Relaxed structures from a DFT study of W on Ge's site at the 30° Shockley partial in Ge (Fd-3m)

They can include metastable forms and reference structures, such as a clean host or a free molecule. Learned potentials proposed many of the starting structures, and made any amorphous part.

The defect in the dipole's cell (Ge575W, charge +2, net moment 2 μB), relaxed in r2SCAN:
576
Lattice="21.4749 -19.7064 0.976 20.3655 19.7064 -0.8394 0 0 16.0607" pbc="T T T"
Ge 12.513 9.418 -0.331
Ge 28.776 10.246 -0.293
Ge 17.223 6.144 -0.163
Ge 26.498 6.965 -0.186
Ge 19.521 9.419 -0.156
Ge 26.472 9.417 -0.204
Ge 14.846 10.247 -0.225
Ge 21.841 10.233 -0.153
Ge 14.864 12.723 -0.216
Ge 24.163 13.514 -0.156
Ge 17.282 3.684 -0.088
Ge 24.251 3.685 -0.066
Ge 24.191 6.142 -0.134
Ge 19.544 6.957 -0.134
Ge 21.848 12.695 -0.128
Ge 17.206 13.525 -0.144
Ge 17.26 15.989 -0.075
Ge 24.202 15.973 -0.089
Ge 21.948 2.862 -0.044
Ge 19.601 16.81 -0.046
Ge 19.762 -0.415 0.096
Ge 15.206 0.403 0.08
Ge 22.065 0.404 0.081
Ge 19.899 -2.873 0.203
Ge 12.938 -0.429 0.156
Ge 24.567 -3.7 0.252
Ge 12.973 -2.901 0.287
Ge 26.888 -2.883 0.306
Ge 29.331 -6.966 0.448
Ge 10.748 -6.301 0.454
Ge 10.741 -3.893 0.453
Ge 31.681 -3.646 0.529
Ge 8.411 -7.025 0.572
Ge 31.669 -6.129 0.559
Ge 6.139 -2.893 0.689
Ge 34.037 -2.827 0.866
Ge 6.206 -0.408 0.862
Ge 3.949 0.43 0.958
Ge 41.241 -0.419 1.069
Ge 38.934 0.416 1.102
Ge 4.233 2.887 1.197
Ge 34.222 -0.363 1.272
Ge 6.601 3.686 1.278
Ge 6.649 6.153 1.372
Ge 34.555 3.768 1.479
Ge 34.582 6.206 1.534
Ge 8.998 6.934 1.587
Ge 32.249 3.002 1.726
Ge 29.954 7.025 1.68
Ge 29.941 9.462 1.695
Ge 11.349 10.254 1.655
Ge 9.6 -0.651 1.788
Ge 11.436 2.809 1.754
Ge 13.757 3.668 1.837
Ge 13.711 6.134 1.751
Ge 27.668 6.156 1.81
Ge 16.038 6.959 1.826
Ge 16.024 9.426 1.796
Ge 18.352 10.238 1.845
Ge 25.311 10.23 1.812
Ge 25.31 12.682 1.834
Ge 18.461 2.863 1.945
Ge 25.421 2.868 1.945
Ge 27.714 3.698 1.869
Ge 20.712 6.139 1.885
Ge 23.026 6.955 1.874
Ge 23 9.413 1.853
Ge 18.367 12.703 1.867
Ge 20.693 13.519 1.884
Ge 23.067 16.808 1.937
Ge 20.775 3.679 1.952
Ge 20.746 15.98 1.956
Ge 16.297 -0.419 2.14
Ge 23.252 -0.419 2.092
Ge 30.076 -0.407 2.103
Ge 11.75 0.383 2.136
Ge 18.601 0.407 2.104
Ge 25.546 0.41 2.073
Ge 18.751 -16.823 2.176
Ge 21.075 -15.994 2.159
Ge 21.135 -13.532 2.247
Ge 21.073 -3.691 2.223
Ge 16.428 -2.877 2.232
Ge 23.386 -2.876 2.236
Ge 16.524 -12.691 2.301
Ge 23.462 -12.715 2.265
Ge 23.482 -10.251 2.303
Ge 16.527 -10.238 2.332
Ge 18.839 -9.423 2.296
Ge 18.817 -6.965 2.286
Ge 25.801 -6.975 2.339
Ge 14.177 -6.164 2.347
Ge 21.131 -6.151 2.28
Ge 14.132 -3.708 2.292
Ge 25.811 -9.44 2.354
Ge 28.129 -6.159 2.425
Ge 28.09 -3.693 2.353
Ge 9.581 -3.008 2.427
Ge 30.409 -2.836 2.441
Ge 32.228 0.641 2.365
Ge 30.494 -10.288 2.522
Ge 11.897 -9.457 2.453
Ge 11.883 -7.017 2.475
Ge 32.848 -6.971 2.593
Ge 7.253 -6.216 2.598
Ge 7.274 -3.776 2.643
Ge 35.19 -6.168 2.772
Ge 35.238 -3.7 2.847
Ge 7.574 0.376 2.793
Ge 37.602 -2.897 2.926
Ge 2.822 -0.423 2.947
Ge 0.533 0.417 2.994
Ge 37.878 -0.436 3.132
Ge 35.621 0.407 3.194
Ge 7.8 2.822 3.269
Ge 35.698 2.887 3.427
Ge 10.176 6.076 3.63
Ge 33.432 7.017 3.561
Ge 10.172 3.58 3.688
Ge 31.103 3.892 3.696
Ge 31.094 6.299 3.693
Ge 12.511 6.93 3.733
Ge 12.516 9.413 3.689
Ge 28.785 10.252 3.728
Ge 26.505 6.971 3.824
Ge 26.476 9.425 3.81
Ge 14.851 10.231 3.796
Ge 14.876 12.701 3.813
Ge 14.952 2.853 3.889
Ge 28.875 2.895 3.878
Ge 17.274 3.68 3.93
Ge 24.256 3.685 3.948
Ge 17.215 6.143 3.854
Ge 24.199 6.144 3.882
Ge 19.538 6.956 3.882
Ge 19.519 9.42 3.858
Ge 21.839 10.236 3.861
Ge 21.852 12.699 3.885
Ge 17.211 13.514 3.881
Ge 24.17 13.519 3.855
Ge 24.219 15.979 3.921
Ge 21.953 2.864 3.973
Ge 17.271 15.976 3.958
Ge 19.605 16.806 3.979
Ge 19.803 -0.413 4.109
Ge 26.651 -0.416 4.127
Ge 15.085 0.4 4.129
Ge 22.102 0.407 4.098
Ge 28.912 0.426 4.077
Ge 22.218 -16.819 4.16
Ge 17.633 -15.981 4.209
Ge 24.557 -15.99 4.186
Ge 17.6 -3.694 4.241
Ge 19.904 -2.871 4.22
Ge 12.773 -0.454 4.233
Ge 17.674 -13.522 4.289
Ge 24.621 -13.528 4.276
Ge 19.988 -12.705 4.263
Ge 26.96 -12.718 4.344
Ge 19.998 -10.243 4.301
Ge 15.371 -9.421 4.349
Ge 22.318 -9.429 4.307
Ge 15.349 -6.969 4.343
Ge 22.299 -6.968 4.297
Ge 17.657 -6.15 4.295
Ge 24.621 -6.158 4.329
Ge 24.568 -3.697 4.267
Ge 12.975 -2.901 4.309
Ge 26.883 -2.868 4.317
Ge 13.07 -10.258 4.429
Ge 26.989 -10.248 4.375
Ge 29.328 -9.439 4.5
Ge 29.339 -6.955 4.456
Ge 10.701 -6.168 4.479
Ge 10.683 -3.706 4.485
Ge 31.692 -3.608 4.504
Ge 8.403 -7.009 4.593
Ge 31.676 -6.103 4.555
Ge 6.18 -2.927 4.696
Ge 6.392 -0.458 4.811
Ge 34.085 -2.862 4.855
Ge 4.084 0.407 4.925
Ge 32.325 0.641 4.934
Ge 41.247 -0.428 5.133
Ge 34.469 -0.425 5.184
Ge 38.971 0.417 5.187
Ge 4.252 2.875 5.202
Ge 6.613 3.677 5.273
Ge 6.657 6.148 5.376
Ge 34.596 3.783 5.458
Ge 34.598 6.22 5.54
Ge 32.303 2.997 5.592
Ge 9.003 6.934 5.595
Ge 29.953 7.036 5.732
Ge 29.942 9.47 5.73
Ge 11.346 10.266 5.666
Ge 11.404 2.792 5.785
Ge 13.701 6.12 5.772
Ge 27.664 6.171 5.831
Ge 16.031 6.95 5.847
Ge 16.022 9.418 5.82
Ge 25.307 10.232 5.825
Ge 13.739 3.649 5.858
Ge 27.708 3.714 5.873
Ge 20.713 6.141 5.898
Ge 23.026 6.956 5.886
Ge 22.997 9.414 5.867
Ge 18.353 10.231 5.864
Ge 18.373 12.695 5.889
Ge 25.302 12.682 5.854
Ge 20.698 13.516 5.902
Ge 23.079 16.808 5.949
Ge 30.301 -0.357 5.988
Ge 18.465 2.865 5.959
Ge 25.42 2.871 5.967
Ge 20.776 3.682 5.966
Ge 20.755 15.978 5.974
Ge 16.334 -0.419 6.111
Ge 23.248 -0.416 6.142
Ge 18.628 0.409 6.095
Ge 25.543 0.415 6.132
Ge 18.763 -16.816 6.199
Ge 21.083 -15.985 6.182
Ge 21.076 -3.688 6.241
Ge 16.433 -2.877 6.24
Ge 21.14 -13.523 6.266
Ge 16.538 -12.681 6.31
Ge 23.464 -12.703 6.283
Ge 16.533 -10.23 6.347
Ge 23.488 -10.239 6.319
Ge 18.845 -9.418 6.313
Ge 18.819 -6.961 6.306
Ge 21.133 -6.148 6.298
Ge 14.138 -3.71 6.314
Ge 23.389 -2.873 6.254
Ge 11.579 0.358 6.257
Ge 11.9 -9.456 6.44
Ge 25.818 -9.427 6.37
Ge 11.888 -7.019 6.439
Ge 25.815 -6.959 6.351
Ge 14.183 -6.165 6.355
Ge 28.147 -6.137 6.432
Ge 28.116 -3.663 6.354
Ge 30.449 -2.801 6.432
Ge 30.496 -10.286 6.534
Ge 32.839 -6.953 6.604
Ge 7.245 -6.221 6.627
Ge 9.547 -2.996 6.575
Ge 7.251 -3.783 6.697
Ge 35.189 -6.178 6.79
Ge 35.242 -3.715 6.866
Ge 37.596 -2.894 6.948
Ge 2.892 -0.423 6.923
Ge 7.387 0.414 6.915
Ge 0.601 0.416 6.994
Ge 9.528 -0.644 7.248
Ge 37.811 -0.425 7.176
Ge 35.541 0.455 7.224
Ge 7.763 2.845 7.303
Ge 35.678 2.919 7.445
Ge 10.166 6.082 7.648
Ge 33.444 7.024 7.571
Ge 10.153 3.589 7.709
Ge 31.165 3.744 7.657
Ge 31.145 6.196 7.686
Ge 12.504 6.935 7.748
Ge 12.512 9.418 7.7
Ge 26.491 6.98 7.836
Ge 26.468 9.428 7.824
Ge 14.848 10.238 7.816
Ge 28.776 10.248 7.752
Ge 14.87 12.712 7.84
Ge 14.966 2.852 7.902
Ge 28.886 2.928 7.879
Ge 17.281 3.685 7.944
Ge 17.222 6.146 7.871
Ge 24.19 6.144 7.899
Ge 19.543 6.958 7.899
Ge 19.521 9.42 7.878
Ge 21.84 10.235 7.879
Ge 21.847 12.697 7.906
Ge 17.211 13.516 7.896
Ge 24.162 13.515 7.876
Ge 24.201 15.974 7.945
Ge 29.13 0.488 8.017
Ge 21.947 2.863 7.99
Ge 24.249 3.686 7.963
Ge 17.27 15.978 7.978
Ge 19.609 16.808 7.995
Ge 19.772 -0.413 8.139
Ge 26.82 -0.405 8.114
Ge 15.202 0.403 8.112
Ge 22.079 0.406 8.13
Ge 22.232 -16.817 8.174
Ge 17.63 -15.981 8.228
Ge 24.57 -15.992 8.193
Ge 19.902 -2.871 8.237
Ge 12.935 -0.429 8.187
Ge 17.672 -13.52 8.306
Ge 24.628 -13.528 8.286
Ge 19.988 -12.703 8.281
Ge 20.003 -10.241 8.317
Ge 22.323 -9.424 8.324
Ge 22.31 -6.961 8.311
Ge 17.649 -6.147 8.312
Ge 24.634 -6.147 8.342
Ge 17.596 -3.689 8.258
Ge 24.586 -3.684 8.278
Ge 12.971 -2.9 8.318
Ge 26.913 -2.863 8.327
Ge 26.968 -12.724 8.355
Ge 26.992 -10.251 8.388
Ge 13.057 -10.236 8.443
Ge 15.369 -9.423 8.366
Ge 15.341 -6.971 8.361
Ge 29.329 -9.438 8.512
Ge 29.338 -6.953 8.469
Ge 10.747 -6.298 8.486
Ge 10.739 -3.892 8.484
Ge 31.677 -3.591 8.522
Ge 8.411 -7.023 8.611
Ge 31.67 -6.092 8.574
Ge 6.137 -2.892 8.723
Ge 34.069 -2.882 8.867
Ge 6.201 -0.407 8.898
Ge 3.941 0.429 8.997
Ge 41.28 -0.425 9.131
Ge 34.454 -0.457 9.198
Ge 38.991 0.414 9.191
Ge 4.231 2.886 9.231
Ge 6.6 3.687 9.309
Ge 6.648 6.154 9.403
Ge 34.593 3.775 9.5
Ge 34.598 6.214 9.555
Ge 8.997 6.936 9.616
Ge 32.294 2.993 9.675
Ge 29.976 6.992 9.717
Ge 29.952 9.439 9.732
Ge 11.345 10.265 9.679
Ge 9.597 -0.65 9.818
Ge 11.434 2.81 9.785
Ge 13.71 6.135 9.782
Ge 27.666 6.187 9.832
Ge 16.023 9.425 9.837
Ge 25.311 10.23 9.845
Ge 13.755 3.669 9.867
Ge 27.701 3.742 9.87
Ge 20.712 6.14 9.916
Ge 16.037 6.959 9.861
Ge 23.025 6.957 9.905
Ge 22.999 9.414 9.884
Ge 18.352 10.238 9.881
Ge 18.366 12.702 9.909
Ge 25.31 12.682 9.866
Ge 20.692 13.518 9.921
Ge 18.462 2.863 9.977
Ge 25.428 2.872 9.973
Ge 20.775 3.68 9.984
Ge 20.745 15.979 9.998
Ge 23.067 16.808 9.974
Ge 23.309 -0.412 10.132
Ge 30.204 -0.382 10.127
Ge 18.597 0.407 10.135
Ge 25.631 0.417 10.11
Ge 32.488 0.601 10.088
Ge 18.76 -16.818 10.218
Ge 21.082 -15.99 10.195
Ge 16.294 -0.42 10.171
Ge 11.747 0.383 10.166
Ge 21.14 -13.528 10.281
Ge 16.537 -12.684 10.33
Ge 23.466 -12.71 10.297
Ge 23.487 -10.245 10.334
Ge 18.845 -9.417 10.327
Ge 18.824 -6.96 10.316
Ge 21.139 -6.144 10.31
Ge 14.132 -3.709 10.323
Ge 21.086 -3.685 10.254
Ge 16.427 -2.877 10.263
Ge 23.404 -2.871 10.267
Ge 16.534 -10.232 10.362
Ge 25.816 -9.433 10.384
Ge 25.81 -6.966 10.366
Ge 14.177 -6.165 10.378
Ge 28.114 -3.682 10.369
Ge 11.9 -9.457 10.483
Ge 11.883 -7.018 10.506
Ge 28.141 -6.151 10.451
Ge 9.58 -3.006 10.458
Ge 30.439 -2.829 10.487
Ge 30.493 -10.284 10.55
Ge 32.838 -6.955 10.618
Ge 7.253 -6.216 10.634
Ge 7.274 -3.776 10.677
Ge 35.179 -6.152 10.815
Ge 7.574 0.378 10.824
Ge 35.211 -3.679 10.911
Ge 37.586 -2.893 10.963
Ge 2.823 -0.425 10.997
Ge 0.534 0.414 11.058
Ge 37.845 -0.432 11.188
Ge 35.563 0.382 11.296
Ge 7.8 2.824 11.3
Ge 35.681 2.869 11.467
Ge 33.441 7.005 11.587
Ge 10.172 3.582 11.718
Ge 31.162 3.777 11.734
Ge 10.175 6.078 11.659
Ge 31.125 6.225 11.725
Ge 12.512 9.42 11.716
Ge 12.509 6.935 11.761
Ge 26.478 9.424 11.843
Ge 14.845 10.243 11.831
Ge 28.791 10.238 11.759
Ge 14.951 2.853 11.919
Ge 28.859 2.958 11.883
Ge 17.215 6.141 11.886
Ge 24.201 6.144 11.911
Ge 19.538 6.956 11.914
Ge 26.508 6.971 11.859
Ge 19.52 9.418 11.891
Ge 21.84 10.235 11.893
Ge 14.862 12.718 11.855
Ge 21.854 12.698 11.918
Ge 17.201 13.522 11.916
Ge 24.172 13.516 11.889
Ge 21.958 2.864 12.002
Ge 17.273 3.678 11.961
Ge 24.262 3.686 11.977
Ge 17.25 15.986 11.999
Ge 24.222 15.977 11.954
Ge 19.589 16.807 12.015
Ge 19.809 -0.414 12.13
Ge 22.112 0.407 12.116
Ge 29.006 0.509 12.121
Ge 22.215 -16.82 12.199
Ge 17.617 -15.986 12.246
Ge 24.554 -15.991 12.221
Ge 19.907 -2.872 12.248
Ge 26.74 -0.43 12.191
Ge 15.08 0.4 12.158
Ge 17.67 -13.527 12.323
Ge 24.619 -13.529 12.309
Ge 19.986 -12.705 12.296
Ge 20 -10.242 12.332
Ge 22.32 -9.426 12.338
Ge 22.306 -6.963 12.327
Ge 17.656 -6.152 12.324
Ge 17.601 -3.695 12.27
Ge 24.587 -3.687 12.298
Ge 12.974 -2.902 12.339
Ge 12.77 -0.454 12.263
Ge 26.957 -12.721 12.376
Ge 26.985 -10.252 12.405
Ge 15.37 -9.427 12.38
Ge 15.349 -6.974 12.373
Ge 24.632 -6.152 12.36
Ge 26.922 -2.887 12.355
Ge 13.067 -10.267 12.457
Ge 29.322 -9.446 12.53
Ge 29.33 -6.966 12.486
Ge 10.701 -6.17 12.509
Ge 10.683 -3.707 12.516
W 31.612 0.8 12.452
Ge 8.407 -7.019 12.624
Ge 31.659 -6.116 12.588
Ge 31.68 -3.632 12.555
Ge 6.182 -2.924 12.727
Ge 6.398 -0.457 12.844
Ge 34.002 -2.749 12.87
Ge 4.093 0.407 12.961
Ge 33.92 -0.225 13.062
Ge 41.203 -0.427 13.186
Ge 4.254 2.876 13.234
Ge 38.909 0.414 13.251
Ge 6.614 3.678 13.305
Ge 6.657 6.147 13.407
Ge 34.547 3.757 13.498
Ge 34.58 6.198 13.574
Ge 9.002 6.934 13.626
Ge 32.294 2.832 13.734
Ge 11.345 10.265 13.696
Ge 11.405 2.793 13.815
Ge 13.7 6.123 13.801
Ge 29.969 6.995 13.76
Ge 16.021 9.418 13.847
Ge 29.95 9.439 13.753
Ge 13.739 3.651 13.887
Ge 27.718 3.705 13.932
Ge 20.715 6.14 13.927
Ge 27.668 6.16 13.864
Ge 16.03 6.95 13.876
Ge 23.028 6.955 13.916
Ge 22.999 9.412 13.897
Ge 18.351 10.232 13.893
Ge 25.31 10.227 13.859
Ge 18.37 12.697 13.916
Ge 25.305 12.678 13.886
Ge 20.697 13.516 13.93
Ge 18.466 2.863 13.986
Ge 25.425 2.872 13.996
Ge 20.778 3.681 13.994
Ge 20.753 15.978 14.001
Ge 23.078 16.808 13.978
Ge 16.332 -0.421 14.136
Ge 18.625 0.407 14.114
Ge 18.742 -16.821 14.238
Ge 21.067 -15.989 14.216
Ge 23.25 -0.421 14.154
Ge 25.546 0.416 14.158
Ge 21.132 -13.528 14.299
Ge 16.522 -12.695 14.343
Ge 23.458 -12.708 14.315
Ge 18.839 -9.425 14.344
Ge 18.817 -6.966 14.335
Ge 21.131 -6.151 14.327
Ge 14.138 -3.713 14.343
Ge 21.076 -3.692 14.269
Ge 16.432 -2.878 14.268
Ge 23.391 -2.877 14.282
Ge 30.492 -0.415 14.287
Ge 11.581 0.358 14.288
Ge 16.526 -10.241 14.378
Ge 23.483 -10.244 14.35
Ge 25.814 -9.434 14.401
Ge 25.81 -6.968 14.385
Ge 14.182 -6.169 14.385
Ge 28.114 -3.686 14.411
Ge 11.9 -9.464 14.469
Ge 11.887 -7.026 14.468
Ge 28.143 -6.155 14.469
Ge 30.457 -2.872 14.524
Ge 30.494 -10.287 14.565
Ge 32.832 -6.958 14.633
Ge 9.55 -2.997 14.606
Ge 7.246 -6.221 14.653
Ge 7.254 -3.784 14.725
Ge 35.161 -6.123 14.814
Ge 35.183 -3.636 14.881
Ge 7.395 0.416 14.945
Ge 37.55 -2.87 14.975
Ge 2.89 -0.424 14.951
Ge 0.598 0.416 15.019
Ge 37.601 -0.391 15.188
Ge 35.234 0.452 15.197
Ge 9.533 -0.645 15.28
Ge 7.766 2.847 15.333
Ge 35.627 2.892 15.488
Ge 33.431 7.012 15.606
Ge 10.155 3.589 15.74
Ge 31.155 3.724 15.738
Ge 10.167 6.082 15.679
Ge 31.133 6.178 15.743
Ge 12.505 6.935 15.778
Ge 14.966 2.852 15.931
Ge 28.885 2.871 15.93
Ge 29.033 0.41 16.085
Ge 22.229 -16.819 16.202
Ge 24.567 -15.993 16.222
Ge 26.737 -0.43 16.156
Ge 17.59 -15.996 16.262
Ge 17.653 -13.535 16.338
Ge 24.626 -13.531 16.316
Ge 19.972 -12.713 16.312
Ge 19.994 -10.25 16.347
Ge 22.3 -6.971 16.342
Ge 17.646 -6.151 16.341
Ge 17.593 -3.692 16.286
Ge 26.965 -12.728 16.385
Ge 26.988 -10.257 16.419
Ge 15.364 -9.43 16.396
Ge 22.314 -9.433 16.354
Ge 15.338 -6.976 16.391
Ge 24.623 -6.161 16.375
Ge 13.052 -10.246 16.475
Ge 29.325 -9.447 16.546
